Simulation summary

- NiCoLa2O5 in P-1: N12 (remark: doubtful: it includes the strain energy of another functional's geometry) alloy formation enthalpy from the C2/c parent compounds La2Ni2O5 and La2Co2O5 -3.838 meV per atom